Computed values

At the RPBE level, MeSH adsorbed on bare W(110) (coverage 0.88 per nm², intact) (remark: at best metastable, as a reacted form is lower in r2SCAN+rVV10) shows a closest bonding distance of adsorbate S to surface W of 2.47 Å.